DFT results

Crystal; Symmetry; System; Method; Result
Al1 In3 P3 Sb1; Pmm2, orthorhombic; -; LDA; theoretical bandgap energy 0.48 eV
Sc-Hf-Cu compound ScHfCu2; I4/mmm, tetragonal; -; PBEsol; minimum optical phonon frequency ω_min at the Γ point (imaginary modes negative) 91.65 1/cm
Ba2PdO4; Cmmm; -; PBEsol+DMFT; theoretical bandgap energy 0.88 eV
CdI2-type silicon(IV) sulfide; -; (0001) in-plane biaxial strain of +3%, no out-of-plane cell relaxation; DSH; theoretical minimum direct band gap 3.222 eV
strontium ruthenium cadmium hydride SrRuCdH6; R3m, rhombohedral; -; r²SCAN+D3(BJ)+SOC; V/N 10.8 Å³/atom
Mg4Sn3GeN8; P1; -; PBEsol; "longitudinal wave speed c_L in a polycrystal 6.667 km s⁻¹; polycrystalline transverse sound velocity 3.637 km s⁻¹; Debye temperature (elastic) 508.7 K"
As1 Cl1 I2 Mg1 Zn2; Pm, monoclinic; -; r²SCAN+D3(BJ); "direction-averaged optical dielectric constant 4.707; static refractive index n(0) averaged over directions 2.170"
Bi1 Ca2 Li2 Sb1; P-6m2, hexagonal; -; PBEsol; "second-order elastic constant C44 32.19 GPa; Voigt-Reuss-Hill Poisson ratio ν_VRH 0.183; longitudinal wave speed c_L in a polycrystal 3.986 km s⁻¹; polycrystalline transverse sound velocity 2.483 km s⁻¹; Debye temperature (elastic) 280.3 K; orientationally averaged effective hole mass (harmonic average) 0.136 mₑ"